With MACE-MPA-0 (machine-learned potential), we obtain for YAgOTe in R-3m an elastic stiffness coefficient c44 of 43.43 GPa, a Poisson's ratio (Voigt–Reuss–Hill average) of 0.320, a longitudinal wave velocity of the polycrystalline aggregate of 3.926 km/s, a transverse acoustic velocity v_T in polycrystalline form of 2.019 km/s and a Debye temperature from elastic constants of 242.9 K. With SevenNet-0 (machine-learned potential), we obtain for Al7As4Sb3 in R3m an elastic stiffness coefficient c44 of 19.47 GPa, a Poisson's ratio (Voigt–Reuss–Hill average) of 0.324, an empirical Vickers hardness estimate of 3.363 GPa, a longitudinal wave velocity of the polycrystalline aggregate of 4.701 km/s, a transverse acoustic velocity v_T in polycrystalline form of 2.400 km/s and a Debye temperature from elastic constants of 269.6 K. Calculations on NaLi2MoF6 in R-3 with MACE-MPA-0 (machine-learned potential) yield an elastic stiffness coefficient c44 of 21.24 GPa, a Poisson's ratio (Voigt–Reuss–Hill average) of 0.290, a longitudinal wave velocity of the polycrystalline aggregate of 5.092 km/s, a transverse acoustic velocity v_T in polycrystalline form of 2.767 km/s and a Debye temperature from elastic constants of 391.1 K. With HSE06, we obtain for TaMo2Si2C5 in P3m1 an elastic stiffness coefficient c44 of 51.61 GPa, a Poisson's ratio (Voigt–Reuss–Hill average) of 0.336, a longitudinal wave velocity of the polycrystalline aggregate of 7.155 km/s, a transverse acoustic velocity v_T in polycrystalline form of 3.552 km/s and a Debye temperature from elastic constants of 519.6 K.